Simulation summary

Formula  Space group  System  Functional  Remark  Result  observed
MgLa$_{2}$BiO$_{6}$  R$\bar{3}$  at 4 GPa  DFT (PBEsol)  -  cell length a 5.851 Å; cell parameter along the c axis 13.68 Å; ρ 7.458 g/cm³; ⟨d$_{NN}$⟩ 2.120 Å; distance from lanthanum to the closest atom in its first coordination shell 2.330 Å; maximum first-shell La–neighbour separation r$_{max}$ 2.330 Å  -
Ga$_{5}$InN$_{6}$  P3m1  +1% biaxial strain in the (0001) plane, other dimensions held  DFT (PBE)  -  electron effective mass 0.11 m_e  -
V$_{2}$O$_{2}$S  I4$_{1}$md  -  DFT (PBEsol)  -  electronic DOS in a window of about ±0.2 eV centered on the Fermi energy 0.763 states/eV per atom; degree of spin polarisation around E$_{F}$ 23.52 %; maximum local spin moment 1.035 μ_B  -
B1 silicon carbide  -  -  WC  -  compression modulus 244 GPa  SiC (β (3C), F-43m): bulk modulus 225 GPa (298 K, from elastic constants)
high quartz (silica)  -  at 4 GPa  DFT (r2SCAN)  -  H − H(P63/mmc) -90.42 meV/atom  -
BaTaS$_{3}$  P6$_{3}$/mmc  -  DFT (PBE)  -  formation energy from the elements -1.51 eV/atom  -
HfWN$_{2}$  P$\bar{6}$  -  PW91  -  electronic DOS in a window of about ±0.4 eV centered on the Fermi energy 0.159 states/eV per atom  -
SnSiO$_{4}$  Cmmm  +1% biaxial strain in the (001) plane  SCAN  -  direction-averaged hole mass m$_{h}$ (harmonic mean) 1.415 m_e  -
InGa$_{2}$N$_{3}$  Cm  +2% biaxial strain in the (100) plane  DFT (PBE)  -  atomic volume 13.4 A^3/atom  -
La2ZnSiO6  P4/mmm  -  SevenNet-l3i5 (machine-learned potential)  -  formation energy from the elements -2.72 eV/atom  -
Ge$_{2}$Si  P3m1  +4.5% biaxial strain in the (0001) plane, other dimensions held  rev-vdW-DF2  -  strain energy E$_{s}$ 43.88 meV/atom; average in-plane stress (tensile positive) 6.075 GPa  -
WMoTe$_{4}$  P$\bar{3}$m1  -0.8% biaxial strain in the (0001) plane  GLLB-SC  -  computed band-gap energy 1.00 eV  -
vanadium pentasulfide  Pmmn  -  PET-OMat-S (machine-learned potential)  -  ΔE relative to Cmmm -125.5 meV/atom  -
w-indium nitride  -  +1% biaxial strain in the (0001) plane  GFN1-xTB (tight binding)  -  strain energy E$_{s}$ 1.436 meV/atom; average in-plane stress (tensile positive) 1.298 GPa  -
Mn$_{2}$ZrTiO$_{6}$  R3  -  DFT (PBE)  -  formation energy from the elements -2.44 eV/atom  -
LuNiFeO$_{4}$  R3m  -1% biaxial strain in the (0001) plane  DFT (PBE)  -  electronic DOS in a window of about ±0.2 eV centered on the Fermi energy 0.601 states/eV per atom; degree of spin polarisation around E$_{F}$ -80.82 %; maximum local spin moment 2.692 μ_B; strain energy E$_{s}$ 1.670 meV/atom; average in-plane stress (tensile positive) -2.234 GPa  -
La$_{4}$N$_{3}$F$_{3}$  P2/m  -1.5% biaxial strain in the (001) plane  DFT (PBE)  -  atomic volume 17.9 A^3/atom  -
A15 Zr3Au  Pm-3n  -  DFT (r2SCAN)  -  electronic DOS in a window of about ±0.2 eV centered on the Fermi energy 0.950 states/eV per atom  -
TiMo$_{2}$NiGe$_{8}$  Pm  -  SevenNet-l3i5 (machine-learned potential)  -  atomic volume 16.4 A^3/atom  -
Cu$_{2}$MnSnO$_{4}$  I$\bar{4}$2m  -  PBE+U  -  magnetic moment 0.61 Bohr magnetons per atom  -
GaAlP$_{2}$  P$\bar{4}$m2  -  DFT (PBE)  -  Hill-averaged shear modulus G$_{H}$ 47.99 GPa; Young's modulus (Voigt–Reuss–Hill average) 119.2 GPa; C$_{11}$ 150.4 GPa; C$_{12}$ 27.02 GPa; C$_{13}$ 54.11 GPa  -
α-silicon nitride  P31c  -  DFT (r2SCAN)  doubtful  direction-averaged hole mass m$_{h}$ (harmonic mean) 1.388 m_e  -
copper indium oxide  R3m  -  WC  doubtful: it includes the strain energy of another functional's geometry  formation energy from the elements -0.90 eV/atom  -
gallium(II) sulfide  -  2D slab, +4.8% biaxial strain in its plane  DFT (PBE)  -  conduction band minimum below the vacuum level 4.77 eV  -